Calculated properties

trigonal ordered Na0.5Li0.5Se (P3m1) by DFT-r2SCAN -> hole effective mass m_h* harmonically averaged over directions 1.117 m_e, total-energy difference E − E(ordered P63/mmc) -9.812 meV/atom
tetragonal Rb2Mg2SbBi (P4mm) by PBE+D3(BJ) -> hole effective mass m_h* harmonically averaged over directions 0.441 m_e
tetragonal SnZrTi2O8 (I-4), -1.2% uniaxial strain along [001] by DFT-PBEsol (remark: doubtful) -> hole effective mass m_h* harmonically averaged over directions 2.680 m_e
monoclinic ordered Ge1.5Si1.5N4 (C2) by DFT-PBEsol (remark: doubtful) -> hole effective mass m_h* harmonically averaged over directions 1.366 m_e
PbZn3S4 (P3m1) by PW91 -> hole effective mass m_h* harmonically averaged over directions 0.615 m_e
tetragonal TiPbSr2O6 (I4/m) by DFT (LDA) (remark: doubtful) -> hole effective mass m_h* harmonically averaged over directions 2.323 m_e
monoclinic ordered AlP0.2As0.4Sb0.4 (Cm), +1.2% uniaxial strain along [001] by PBE+D3(BJ) (remark: doubtful) -> hole effective mass m_h* harmonically averaged over directions 0.337 m_e
SiSe2 (Ibam), -1.2% uniaxial strain along [001] by r2SCAN+D3(BJ) -> hole effective mass m_h* harmonically averaged over directions 1.309 m_e, strain energy 1.258 meV/atom, tension-positive uniaxial stress -1.102 GPa
Ga3AlN4 (Amm2), +2% uniaxial strain along [010], other dimensions held by DFT-PBEsol -> hole effective mass m_h* harmonically averaged over directions 0.436 m_e, strain energy 4.866 meV/atom, tension-positive uniaxial stress 7.059 GPa
orthorhombic zinc germanium dinitride (Pna21), +1.5% biaxial strain in the (001) plane by DFT (LDA) -> hole effective mass m_h* harmonically averaged over directions 0.443 m_e, strain energy 6.373 meV/atom, mean in-plane stress (negative in compression) 5.949 GPa
rhombohedral CsMnCl3 (caesium manganese chloride) (R-3m), +1.5% uniaxial strain along [1-100] by DFT-PBEsol (remark: not the ground state; doubtful) -> hole effective mass m_h* harmonically averaged over directions 1.406 m_e
tetragonal ZrO2 (zirconium(IV) oxide) (P42/nmc), -0.5% uniaxial strain along [001] by DFT-PBEsol (remark: doubtful) -> hole effective mass m_h* harmonically averaged over directions 1.642 m_e
SnGeBi4Te8, sheet, +2.4% biaxial strain in its plane by DFT-PBE (remark: doubtful) -> hole effective mass m_h* harmonically averaged over directions 0.756 m_e
trigonal CdGeSb2Se5 (P3m1), +0.5% biaxial strain in the (0001) plane by rev-vdW-DF2 (remark: doubtful: the gap is so narrow that the bands may be inverted) -> hole effective mass m_h* harmonically averaged over directions 0.350 m_e
zinc-blende gallium monoarsenide by DFT-PBEsol -> hole effective mass m_h* harmonically averaged over directions 0.058 m_e; vs lab value: hole mass 0.51 m_e (300 K)
cubic MgCaBaTeO6 (F-43m), on the lattice of BaSrMgTeO6 by PBE+D3(BJ) -> hole effective mass m_h* harmonically averaged over directions 1.146 m_e